DFT results

When the (0001) surface of K4PdAs2 in R-3m (9.2 Å film) is calculated with BLYP, the work function is 1.6 eV.

When the (100) surface of CoPt2Ni in I4/mmm (9.4 Å film) is calculated with r2SCAN, the work function is 5.1 eV.

When BaPdAgZn(11-20) surface in #160 (4.5 Å slab) is calculated with HSE06, the work function is 3.3 eV.

We ran r2SCAN+D3(BJ) on Zr3O2(10-11) surface in #167 (6.9 Å slab) and found that its work function is 2.9 eV.